| formula | symmetry | system | theory | result | expt. |
|---|---|---|---|---|---|
| Ba2HfTaO6 | Fm-3m | - | DFT-LDA | density of states within about 0.2 eV of the Fermi level 0.184 states/eV per atom | - |
| MoNbTaW | I4/mmm | -1% (001) biaxial strain | r2SCAN+SOC | density of states within about 0.2 eV of the Fermi level 0.615 states/eV per atom; energy relative to the unstrained cell 4.316 meV/atom; mean in-plane stress, positive in tension -4.150 GPa | - |
| GaHf2Zn3 | Pmm2 | - | vdW-DF3-opt2 | density of states within about 0.2 eV of the Fermi level 0.465 states/eV per atom | - |
| Au2LaZn2 | I4/mmm | ε_[001] = +0.5%, uniaxial | DFT (PBEsol) | density of states within about 0.2 eV of the Fermi level 0.579 states/eV per atom; energy relative to the unstrained cell -0.004 meV/atom; uniaxial stress, positive in tension 0.147 GPa | - |
| diplatinum silicide (Pt2Si) | Immm | - | DFT (PBEsol) | density of states within about 0.2 eV of the Fermi level 0.361 states/eV per atom; mean Fermi velocity 7.386 10⁵ m/s; Drude plasma energy (mean over directions) 6.799 eV; resistivity times mean free path, ρλ (mean over directions) 9.624 10⁻¹⁶ Ω m² | - |
| As2CuPtSr2 | P-6m2 | - | SCAN | density of states within about 0.2 eV of the Fermi level 0.306 states/eV per atom | - |
| Ti4InAl | P-6m2 | - | LAK | density of states within about 0.2 eV of the Fermi level 1.039 states/eV per atom | - |
| CaPt3SrZn | R3m | ε_[1-100] = +1.5%, uniaxial | DFT-LDA | density of states within about 0.2 eV of the Fermi level 0.270 states/eV per atom; energy relative to the unstrained cell 2.345 meV/atom; uniaxial stress, positive in tension 2.690 GPa | - |
| Fe2Sb2Sr | P-3m1 | - | MS-B86bl | density of states within about 0.2 eV of the Fermi level 0.639 states/eV per atom; spin polarisation near the Fermi level -38.13 %; largest spin moment on one atom 2.756 μB | - |
| PdAlO2 | R-3m | - | DFT (PBEsol) | density of states within about 0.2 eV of the Fermi level 0.122 states/eV per atom; shear modulus (Hill average) 99.71 GPa; Young's modulus (Hill average) 257.3 GPa; elastic constant C11 341.9 GPa; elastic constant C12 109.0 GPa; elastic constant C13 85.72 GPa | - |
| MoPt4W | P4/mmm | under uniaxial strain of +2.4% in the [001] direction, other dimensions fixed | HSE06 hybrid DFT | density of states within about 0.2 eV of the Fermi level 0.525 states/eV per atom; energy relative to the unstrained cell 10.69 meV/atom; uniaxial stress, positive in tension 9.540 GPa | - |
| MnInAl2 | I4/mmm | - | LDA+SOC | density of states within about 0.2 eV of the Fermi level 0.509 states/eV per atom; largest spin moment on one atom 2.239 μB; largest orbital moment on one atom, in size 0.042 μB | - |
| FeGa | P6/mmm | - | r2SCAN+rVV10 | density of states within about 0.2 eV of the Fermi level 0.441 states/eV per atom; spin polarisation near the Fermi level -36.38 %; largest spin moment on one atom 2.240 μB | - |
| LaScNi2Sn2 | P-3m1 | at 1 GPa | OFR2 | density of states within about 0.2 eV of the Fermi level 0.445 states/eV per atom | - |
| AlNbPd | P63/mmc | - | DFT (PBEsol) | density of states within about 0.2 eV of the Fermi level 0.717 states/eV per atom; shear modulus (Hill average) 54.89 GPa; Young's modulus (Hill average) 149.2 GPa; elastic constant C11 283.1 GPa; elastic constant C12 138.2 GPa; elastic constant C13 119.9 GPa | - |
| Nb4AsP3 | C2 | -1.5% biaxial strain in the (001) plane | r2SCAN meta-GGA | density of states within about 0.2 eV of the Fermi level 0.097 states/eV per atom; energy relative to the unstrained cell 10.19 meV/atom; mean in-plane stress, positive in tension -6.906 GPa | - |
| LaNiPtGa | R3m | - | rev-vdW-DF2 | density of states within about 0.2 eV of the Fermi level 0.621 states/eV per atom | - |
| hexagonal FeGe | P6/mmm | +3% biaxial strain in the (10-10) plane | WC | density of states within about 0.2 eV of the Fermi level 0.873 states/eV per atom; spin polarisation near the Fermi level -34.33 %; largest spin moment on one atom 1.718 μB | unstrained FeGe (hexagonal, P6/mmm): ordered moment = 1.67 μB (for Fe, 4.2 K) |
| Ag2CV2 | R-3m | - | optB86b-vdW | density of states within about 0.2 eV of the Fermi level 0.751 states/eV per atom | - |
| CuSnTi | P63mc | - | r2SCAN meta-GGA | density of states within about 0.2 eV of the Fermi level 0.494 states/eV per atom | - |
| As2Ga2NSb | Imm2 | - | r2SCAN meta-GGA | density of states within about 0.2 eV of the Fermi level 0.286 states/eV per atom | - |
| TeTi5 | Cmmm | at 4 gigapascals | DFT (PBEsol) | density of states within about 0.2 eV of the Fermi level 1.292 states/eV per atom | - |
| PbSi7 | R3 | - | MS2 | density of states within about 0.2 eV of the Fermi level 0.097 states/eV per atom | - |
| CoS6V2 | C2/m | in the MnV2S6 lattice | r2SCAN+D3(BJ) | density of states within about 0.2 eV of the Fermi level 0.410 states/eV per atom; spin polarisation near the Fermi level 89.39 %; largest spin moment on one atom 0.706 μB | - |
| La3STe2 | P-3m1 | at 4 gigapascals | HISS | density of states within about 0.2 eV of the Fermi level 0.486 states/eV per atom | - |
| AlPdAu6 | I4/mmm | - | HSE06 hybrid DFT | density of states within about 0.2 eV of the Fermi level 0.253 states/eV per atom | - |
| YZn5 | P6/mmm | - | vdW-DF-cx | density of states within about 0.2 eV of the Fermi level 0.325 states/eV per atom | - |
| LaY2In | P4/mmm | - | r2SCAN+D3(BJ)-ATM | density of states within about 0.2 eV of the Fermi level 0.941 states/eV per atom; mean Fermi velocity 3.161 10⁵ m/s | - |
| C2MoZr | R3m | - | DFT (PBEsol) | density of states within about 0.2 eV of the Fermi level 0.691 states/eV per atom | - |
| MnPt8 | I4/mmm | - | DFT (PBEsol) | density of states within about 0.2 eV of the Fermi level 1.208 states/eV per atom; spin polarisation near the Fermi level 27.91 %; largest spin moment on one atom 3.638 μB | - |
| P2Pd2Ta | P-3m1 | - | M11-L | density of states within about 0.2 eV of the Fermi level 0.469 states/eV per atom | - |
| F6FeNb | Fm-3m | - | DFT (PBEsol) | density of states within about 0.2 eV of the Fermi level 0.602 states/eV per atom; spin polarisation near the Fermi level -100 %; shear modulus (Hill average) 28.80 GPa; Young's modulus (Hill average) 77.72 GPa; elastic constant C11 182.9 GPa; elastic constant C12 37.36 GPa | - |